{"compound": "Sr2AuAsO6", "space_group": "#12", "system": "+0.75% (010) biaxial strain", "method": "r2SCAN meta-GGA", "strain energy [meV/atom]": 0.850, "half-trace of the in-plane stress tensor (compression negative) [GPa]": 1.628}